First-principles data

hybrid DFT (HSE06) predicts that Sc2SbAsO8 (P-1) (remark: doubtful: it includes the strain energy of another functional's geometry) has an excess enthalpy over a mechanical mixture of P21/c ScSbO4 and P21/c ScAsO4 of 7.472 meV atom⁻¹.